Q: What does r2SCAN give for SrAl5 (P6/mmm)?
A: The resistivity times mean free path along worst axis is 14.0 ×10⁻¹⁶ Ω m².

Q: What does r2SCAN give for Sr2Ir4ZnSb3 (P-4m2)?
A: The resistivity times mean free path along worst axis is 36.0 ×10⁻¹⁶ Ω m².

Q: What does r2SCAN give for TaV (Cmcm)?
A: The resistivity times mean free path along worst axis is 26.5 ×10⁻¹⁶ Ω m².

Q: What does r2SCAN+U give for Ni3Fe2V(PO4)6 (R3)?
A: The resistivity times mean free path along worst axis is 299 ×10⁻¹⁶ Ω m² and the spin polarisation of current is 100 %.

Q: What does r2SCAN give for LaIrAuAl5 (Imm2)?
A: The resistivity times mean free path along worst axis is 21.7 ×10⁻¹⁶ Ω m².

Q: What does r2SCAN+rVV10 give for Na2UHf2Te6 (C2/m)?
A: The resistivity times mean free path along worst axis is 189 ×10⁻¹⁶ Ω m² and the spin polarisation of current is 47 %.

Task: estimate the r2SCAN result for La2Ga6Al (P-3m1).
Answer: resistivity times mean free path along worst axis 35.3 ×10⁻¹⁶ Ω m²

Q: What does r2SCAN give for ordered AgGa0.5Al1.5 (P2_1/m)?
A: The resistivity times mean free path along worst axis is 21.6 ×10⁻¹⁶ Ω m².

Q: What does r2SCAN give for Sr3In9Ge2 (Immm)?
A: The resistivity times mean free path along worst axis is 31.0 ×10⁻¹⁶ Ω m².

Q: What does r2SCAN give for BaPt5 (P6/mmm)?
A: The resistivity times mean free path along worst axis is 17.2 ×10⁻¹⁶ Ω m².

Task: estimate the r2SCAN result for Ba2LaAu6 (P6/mmm).
Answer: resistivity times mean free path along worst axis 32.4 ×10⁻¹⁶ Ω m²

Q: What does r2SCAN+rVV10 give for La4RhPS2 (P2/m)?
A: The resistivity times mean free path along worst axis is 51.6 ×10⁻¹⁶ Ω m².

Task: estimate the r2SCAN result for NbMn3Pd12 (P4/mmm).
Answer: resistivity times mean free path along worst axis 28.4 ×10⁻¹⁶ Ω m² and spin polarisation of current -3 %

Task: estimate the r2SCAN result for Mg13Ag3 (P-6m2).
Answer: resistivity times mean free path along worst axis 14.1 ×10⁻¹⁶ Ω m²

Q: What does r2SCAN give for Zr3NbAl2C2 (P3m1)?
A: The resistivity times mean free path along worst axis is 28.5 ×10⁻¹⁶ Ω m².

Q: What does r2SCAN give for YSc4Se6 (Cmcm)?
A: The resistivity times mean free path along worst axis is 189 ×10⁻¹⁶ Ω m².